| Formula | System | Method | Remark | Result |
|---|---|---|---|---|
| amorphous InGaZnO₄ with a low mass density of 5.24 g cm⁻³ | O atom (bonded to 1 In, 1 Ga and 1 Zn; to 2 In, 1 Ga and 1 Zn without the defect; 2.59 Å from the defect) at an O vacancy holding one H (charge +1; as H on metal; the missing O was bonded to 2 Ga and 1 Zn; nearest metals Ga at 1.7 Å, Zn at 1.8 Å, Ga at 2.8 Å, Zn at 3.4 Å and Ga at 3.7 Å) | HSE06 on r2SCAN geometries | such values missed their lab check; a learned potential made the glass; the structure isn't a minimum in HSE06; includes a lasting rearrangement of the glass | quadrupole coupling C_Q of ¹⁷O 5.40 MHz |
| amorphous SiO2 with 4.1 Si-CH3 per nm² | C atom (in a molecule with no bond to the surface; bonded to O and Co; one of 6 alike) of intact adsorbed dicobalt hexacarbonyl tert-butylacetylene, coverage 0.69 per nm² | r2SCAN ΔSCF on r2SCAN+rVV10 geometries | not checked against measurements; one small patch, and a learned potential made the glass; less sure, as electrons probably drifted into a level that the hole pulls down | core-level C 1s binding-energy shift (relative to C bonded to O and Co in gaseous CCTBA) -0.86 eV; final-state (screening) part of the C 1s shift (relative to C bonded to O and Co in gaseous CCTBA) -0.54 eV |